| Crystal | Symmetry | Case | Method | Volume [Å^3/atom] |
|---|---|---|---|---|
| Ga₂AlAs₃ | Imm2 | (001) plane strained biaxially by +0.75% | DFT (PBE) | 24.1 |